Calculated properties

Crystal  Space group  Case  Functional  Remark  Isotropic HFCC of ²⁹Si [MHz]  ²⁹Si anisotropic hyperfine parameter b (with A∥ = a + 2b) [MHz]
4H-SiC  P63mc  Cl on C's site next to Ti on Si's site, 4H polytype, charge +1, spin 1, on the quasi-cubic site of C and the quasi-cubic site of Si, about Cs symmetry, nucleus: Si with 4 C at 1.89 to 1.90 Å and 1 Si at 2.62 Å, 5.75 Å from the atom with the most spin, mean of 2 alike  HSE06 hybrid DFT  the ground state is unsure; the isotropic part lacks core polarization  -8.58  -0.84
diamond cubic Si  -  substitutional carbon impurity complexed with a substitutional indium impurity, charge 0, spin 1/2, about Cs symmetry, nucleus: Si with 4 Si at 2.36 Å, 3.78 Å from the atom with the most spin, mean of 2 alike, the higher in isotropic coupling's size of 2 such  PBEsol on HSE06 geometries  the cell is far too small for this state; the isotropic part lacks core polarization  -3.63  -2.58